When Zn substituting for Mg (next to 1 Ca and 11 Mg) in CaMg8 in I4/mmm (1 in 24) is calculated with optPBE-vdW, the density of states within about 0.4 eV of the Fermi level is 0.484 states/eV per atom.